| Compound | Symmetry | System | Functional | Remark | Surface energy [J/m2] |
|---|---|---|---|---|---|
| Sc6NiGa5 intermetallic | Cmmm | (010) slab, 13.9 Å film | HSE06 | doubtful: it includes the strain energy of another functional's geometry | 1.16 |
| KFeAgF6 (potassium iron silver fluoride) | C2 | (100) slab, 8.8 Å film | r2SCAN | - | 0.39 |
| Cr3Mn4 intermetallic | I4/mmm | (001) slab, 9.7 Å film | HSEsol | doubtful: it includes the strain energy of another functional's geometry | 3.86 |
| KHSeO3 | P-1 | (110) surface, 10.0 Å film | MACE-MPA-0 (machine-learned potential) | - | 0.21 |
| HfZrCuSi4 (hafnium zirconium copper silicide) | Cmcm | (001) slab, 7.3 Å film | HSE06 | doubtful: it includes the strain energy of another functional's geometry | 1.91 |
| VRh3 | Pm-3m | (111) surface, 6.5 Å film | HSE06 | doubtful: it includes the strain energy of another functional's geometry | 2.63 |
| BeCd3S4 (beryllium cadmium sulfide) | I-42m | (100) slab, 8.4 Å film | PET-OMAD-S (machine-learned potential) | - | 1.11 |
| Nb2Sn3 intermetallic | Cmce | (001) slab, 10.6 Å film | HISS | doubtful: it includes the strain energy of another functional's geometry | 1.55 |
| MgLa2Co2 intermetallic | P4/mbm | (100) slab, 10.9 Å film | PBEsol | - | 0.72 |
| TiIr2Ga intermetallic | I4/mmm | (100) slab, 6.1 Å film | WC | doubtful: it includes the strain energy of another functional's geometry | 2.72 |
| BiAsSe | Pnma | (110) slab, 3.5 Å film | r2SCAN | - | 0.29 |
| VMo4 intermetallic | R-3m | (0001) slab, 13.4 Å film | r2SCAN+SOC | doubtful: it includes the strain energy of another functional's geometry | 3.35 |
| CaMg3Zn intermetallic | P21/m | (010) slab, 4.3 Å film | MACE-MPA-0 (machine-learned potential) | - | 0.69 |
| In2O3 | Pbcn | (010) surface, 5.5 Å film | PBEsol | - | 1.35 |
| Ni2Cu | I41/amd | (001) surface, 10.5 Å film | PET-OMat-S (machine-learned potential) | - | 2.05 |
| FeAuSb4 (iron gold antimonide) | P21/c | (010) slab, 6.4 Å film | r2SCAN | doubtful: it includes the strain energy of another functional's geometry | 0.56 |
| Ta4Nb5 intermetallic | I4/mmm | (100) slab, 14.7 Å film | MACE-MPA-0 (machine-learned potential) | - | 2.47 |
| SrMgLaIn | P4mm | (110) surface, 13.9 Å film | HSE06 | doubtful: it includes the strain energy of another functional's geometry | 0.65 |
| Hf3NbN4 | R-3m | (11-20) surface, 7.9 Å film | PBEsol | - | 2.90 |
| WPtCu intermetallic | P4/nmm | (100) slab, 6.9 Å film | PET-OMat-S (machine-learned potential) | - | 2.38 |
| VZnGa2 intermetallic | I-4m2 | (100) slab, 7.3 Å film | PET-OMat-S (machine-learned potential) | - | 1.51 |
| In5NP2As2 | Cm | (010) surface, 4.1 Å film | r2SCAN+rVV10+SOC | doubtful: it includes the strain energy of another functional's geometry | 0.63 |
| CuSbSe | Pnma | (010) slab, 8.2 Å film | r2SCAN+D3(BJ) | - | 0.56 |
| VPtGa | I4mm | (110) surface, 7.8 Å film | HSE06 | doubtful: it includes the strain energy of another functional's geometry | 1.88 |
| In4AlAs3Sb2 | Cm | (010) surface, 8.7 Å film | r2SCAN | - | 0.51 |
| Heusler MgNi2In | - | (110) slab, 8.6 Å film | PET-MAD-S 1.6 (machine-learned potential) | - | 1.24 |
| HfZrCu3 intermetallic | Cmcm | (001) slab, 8.4 Å film | r2SCAN+SOC | - | 1.99 |
| V7W6 intermetallic | R-3m | (10-11) slab, 4.2 Å film | HSE06 | doubtful: it includes the strain energy of another functional's geometry | 3.37 |
| YWN3 (yttrium tungsten nitride) | Cmcm | (001) slab, 12.0 Å film | PBEsol | - | 1.18 |
| AuSnSb2 | I-42d | (110) surface, 4.5 Å film | HISS | doubtful: it includes the strain energy of another functional's geometry | 0.49 |
| FeCo4 intermetallic | P-3m1 | (10-11) slab, 8.5 Å film | EAM (force field) | - | 2.12 |
| Ca2NbN3 (calcium niobium nitride) | C2/c | (001) slab, 7.9 Å film | PBEsol | - | 1.45 |